First-principles data

With r2SCAN, we obtain for an In atom (bonded to 5 O; to 6 O without the defect; 2.41 Å from the defect) at an O vacancy holding one H (charge +1; as H on metal; the missing O was bonded to 2 In and 1 Ga; nearest metals Ga at 1.9 Å, In at 2.0 Å, In at 2.4 Å, Ga at 3.3 Å and Zn at 3.4 Å) in amorphous InGaZnO4 (cooled at 3 K/ps) (remark: not checked against measurements; a learned potential made the glass; without the cell's charged background, about 0.2 eV higher per unit of positive charge; with the core hole its sign may differ) an initial-state ΔBE(In 1s) vs. the In mean in the defect-free film of 0.35 eV and a change in the atom's initial-state In 1s binding energy on introducing the defect of 0.36 eV.